formula; space group; functional; remark; formation energy per atom [eV/atom]
Sn3Ge3Pb2; R3m; DFT-HSE06; -; 0.15
SrCa3Ge4; Cm; DFT-r2SCAN; -; -0.74
Mo2 Nb1 Si2; #127; DFT-PBEsol; -; -0.42
Ni3 Y1 Zn2; #65; DFT-PBEsol; -; -0.41
Mo2 Ta1; #63; optB88-vdW; doubtful: it includes the strain energy of another functional's geometry; -0.16
Mg3 Zr1; #187; PET-OMat-S (machine-learned potential); -; 0.02
C1 N1 Nb2 W2; #156; RPA@r2SCAN; -; -0.33
Ge1 Si2 Ti2 V1; #65; optPBE-vdW; -; -0.35